α-CuN3: calculated and measured properties

Formation energy: calculated: r2SCAN meta-GGA 0.598 eV/atom; OFR2 0.586 eV/atom; PBE0 0.621 eV/atom; revTPSS 0.763 eV/atom; DFT-LDA 0.345 eV/atom; vdW-DF3-opt2 0.512 eV/atom; vdW-DF-cx 0.552 eV/atom; rVV10 0.546 eV/atom; MS2 0.789 eV/atom; PBE+D3 0.61 eV/atom; HSE06 hybrid DFT 0.617 eV/atom; revPBE 0.65 eV/atom; DFT (PBEsol) 0.523 eV/atom; DFT (PBE) 0.583 eV/atom | measured: 66.7 kcal/mol, or 0.723 eV/atom (formation enthalpy, 298 K, azide); 67.2 kcal/mol, or 0.729 eV/atom (formation enthalpy); 281 kJ/mol, or 0.728 eV/atom (formation enthalpy); 67.23 kcal/mol, or 0.7288 eV/atom (formation enthalpy)
Band gap: calculated: SCAN 1.29 eV; CAM-B3LYP, on the r2SCAN structure 5.13 eV; r2SCAN-L 1.45 eV; HSE06 hybrid DFT 3.39 eV; vdW-DF2 1.79 eV; r2SCANh 2.33 eV; DFT (PBE) 2.07 eV; r2SCAN with spin-orbit coupling, on the r2SCAN structure 1.37 eV; PBE0 4.10 eV; vdW-DF-cx 0.92 eV; DFT (PBEsol) 1.14 eV; r2SCAN meta-GGA 1.39 eV; DFT-LDA 0.71 eV; LAK 1.68 eV | measured: 4.17 eV
Lattice constant c: calculated: LAK 5.818 Å | measured: 5.59 Å (tetragonal, 298 K); 5.594 Å; 5.605 Å
Static dielectric constant: calculated: B3LYP 3.28; RPBE 3.18 | measured: 9.3
Lattice constant a: calculated: LAK 8.675 Å | measured: 8.65 Å (tetragonal, 298 K); 8.653 Å; 8.67 Å